HSE06 predicts that Ga$_2$InN$_3$ [Pmn2$_1$] has a volume of 13 Å³/atom.
r2SCAN predicts that MoCo2Pt [I-4m2] has a density of states within about 0.2 eV of the Fermi level of 0.566 states/eV per atom, a mean Fermi velocity of 3.294 10⁵ m/s, a spin polarisation near the Fermi level of 19.12 % and a largest spin moment on one atom of 1.713 μB.